DFT results

r²SCAN gives YTaB4 in Pbam a magnetic moment per atom of 0.00 Bohr magnetons per atom. r²SCAN gives cadmium manganese telluride (Cd4MnTe5) in I-4, no. 82 a magnetic moment per atom of 0.00 Bohr magnetons per atom.